According to HSE (32% exact exchange) with Kumagai-Oba charge correction, Se-doped Al39Ga9N48 under −2% strain has a depth of the (+/−) level of 0.375 eV, an effective Hubbard U of the defect of 0.286 eV and an energy for optical ionization of 1.42 eV.

At the VASP (PBEsol, Makov-Payne) level, the Ge impurity in Al36Ga12N48 shows a depth of the (+/−) level of -0.111 eV and an energy for optical ionization of 1.46 eV.

At the VASP (PBEsol, Makov-Payne) level, the O impurity in Al12Ga36N48 shows a depth of the (+/−) level of -0.708 eV and an energy for optical ionization of 0.617 eV.